the reaction Ru(hfac)2(CO)2* → Ru(hfac)(CO)2* + hfac* on Ru(0001) precovered with 3.8 NH per nm² (1.59 nm² cell, hfac: hexafluoroacetylacetonate) was studied in harmonic transition-state theory on rev-vdW-DF2 (remark: this method missed its lab check on clean surfaces' barriers; DFT didn't follow the whole path; may be too fast, as any rise to the separated fragments isn't counted), where its 200 °C forward rate constant, log10(k/s⁻¹) equals 7.1, its 300 °C forward rate constant, log10(k/s⁻¹) equals 8.3 and its 400 °C forward rate constant, log10(k/s⁻¹) equals 9.2. Within harmonic transition-state theory on r²SCAN+rVV10//rev-vdW-DF2, the surface reaction IrF6_ads → IrF5_ads + F_ads on Ir(211) with 3.7 × 10¹⁴ cm⁻² of preadsorbed Si (lateral cell area: 1.09 nm²) (remark: the same calculation in rev-vdW-DF2 missed its lab check on clean surfaces' barriers; it may split as it lands; may be too fast, as any rise to the separated fragments isn't counted; further bonds break past the saddle) is found to have a 200 °C forward rate constant, log10(k/s⁻¹) of 12.3, a 300 °C forward rate constant, log10(k/s⁻¹) of 12.4 and a 400 °C forward rate constant, log10(k/s⁻¹) of 12.4.